DFT results

Task: estimate the r²SCAN result for TaNbW2Co8 (space group P3m1) (-4.5% uniaxial strain along [1-100], other dimensions held).
Answer: density of states within about 0.4 eV of the Fermi level 1.313 states/eV per atom, energy relative to the unstrained cell 42.41 meV/atom and uniaxial stress, positive in tension -26.28 GPa

Task: estimate the r²SCAN result for Co2 Cu1 Sc4 (space group R-3m).
Answer: lattice constant a 4.438 Å, lattice constant c 21.33 Å, density 4.946 g/cm³ and mean distance to the nearest neighbour 2.669 Å

Task: estimate the rVV10 result for C₁₆H₁₀HgN₄S₄ (space group C2) (-2.4% (001) biaxial strain, out-of-plane dimension fixed) (remark: doubtful).
Answer: mean electron mass 0.53 m_e

Q: What does SevenNet-l3i5+D3(BJ) (machine-learned potential) give for CaSn2ZnO4 (space group Imm2)?
A: The lowest optical phonon at the zone centre (negative if imaginary) is 46.33 cm⁻¹.

Task: estimate the HSE result for Ge6 Ir6 U1 (space group P6/mmm) (remark: not the ground state).
Answer: volume 15.9 Å³/atom

Task: estimate the r2SCAN+rVV10 result for Co1 Mo3 Pt4 (space group Cmm2) (using the Mo₃Ru₄Co cell parameters).
Answer: calculated band gap 0.00 eV

Q: What does r2SCAN+rVV10 give for Ta5WMn4 (space group P4/mmm) (at 6 GPa)?
A: The density of states within about 0.2 eV of the Fermi level is 0.462 states/eV per atom.

Task: estimate the HSE result for Hg4 Mg2 S1 Se5 (space group P3m1) ((0001) in-plane biaxial strain of -2%).
Answer: calculated band gap 0.43 eV

Q: What does MACE-MPA-0 (machine-learned potential) give for Ni3Ti-type HfPd₃ (remark: without LO-TO splitting)?
A: The top optical phonon is 210 cm-1.

Q: What does r²SCAN give for Cd1 Cs2 H1 P1 (space group P2₁/m)?
A: The density is 4.092 g/cm³, the mean distance to the nearest neighbour is 2.540 Å, the lattice constant a is 7.744 Å, the lattice constant b is 4.398 Å, the lattice constant c is 10.39 Å and the β of the conventional cell is 109.9 °.

Q: What does AM05+U give for Au1 Cu1 O2 (space group R-3m)?
A: The density of states within about 0.2 eV of the Fermi level is 0.442 states/eV per atom and the mean Fermi velocity is 3.408 10⁵ m/s.

Q: What does GGA-PBEsol give for N4 Ti5 (space group I4/m)?
A: The density of states within about 0.2 eV of the Fermi level is 0.543 states/eV per atom.